With DFT (r2SCAN), we obtain for Cr3N2 [C2/m] a log moment slope with log volume of 2.88 and a hydrostatic bulk modulus of 122 GPa.

With DFT (r2SCAN), we obtain for CrCo [Pm-3m] a log moment slope with log volume of 0.31 and a hydrostatic bulk modulus of 232 GPa.

Calculations on CuFe4Nb [F-43m] with DFT (r2SCAN) yield a log moment slope with log volume of 2.02.

With DFT (r2SCAN), we obtain for Mn2N [Cmcm] a log moment slope with log volume of 0.74 and a hydrostatic bulk modulus of 116 GPa.

Calculations on Ba6GeO2 [C2/m] with r²SCAN+rVV10 yield a log moment slope with log volume of -0.61.

With r²SCAN+rVV10, we obtain for Mn3Se2S4 [P3m1] a log moment slope with log volume of -0.24 and a hydrostatic bulk modulus of 20.6 GPa.

With DFT (r2SCAN), we obtain for CoFeTi4 [P4/mmm] a log moment slope with log volume of 12.7 and a hydrostatic bulk modulus of 71.4 GPa.

With DFT (r2SCAN), we obtain for Ir4RhV5 [P4/mmm] a log moment slope with log volume of 5.84 and a hydrostatic bulk modulus of 267 GPa.